Simulation summary

* AgHgVO4 [Imma]: r2SCAN energy of the cheapest swap of two unlike atoms 0.00 eV
* Er3Pt [Pnma, #62], elements: metals: r2SCAN energy of the cheapest swap of two unlike atoms 3.07 eV
* Y7As3Se6 [P-31m], elements: metals: r2SCAN (remark: another defect is cheaper) energy of the cheapest swap of two unlike atoms 11.18 eV
* Rb2Zn2ThSe3S2 [Cmcm, #63], elements: metals: r2SCAN energy of the cheapest swap of two unlike atoms 1.97 eV
* ScNbGa [P4/nmm]: r2SCAN energy of the cheapest swap of two unlike atoms 1.41 eV
* BaZrN2 [P4/nmm], elements: metals: HSEsol energy of the cheapest swap of two unlike atoms 3.09 eV
* KRaZrSbO6 [P4/nmm, #129], elements: metals: r2SCAN energy of the cheapest swap of two unlike atoms 0.15 eV
* ZrZnAsN [Pmmn, #59], elements: metals: r2SCAN energy of the cheapest swap of two unlike atoms 3.51 eV
* KAu2Sb2 [P4/nmm, #129]: r²SCAN+rVV10 energy of the cheapest swap of two unlike atoms 0.79 eV
* Y3BiO3 [C2/m, #12], elements: metals: r2SCAN energy of the cheapest swap of two unlike atoms 5.80 eV
* Nb2Be17 [P6_3/mmc, #194]: r2SCAN energy of the cheapest swap of two unlike atoms 3.66 eV
* Cu2HgO4 [Pbcm, #57]: r2SCAN energy of the cheapest swap of two unlike atoms 1.53 eV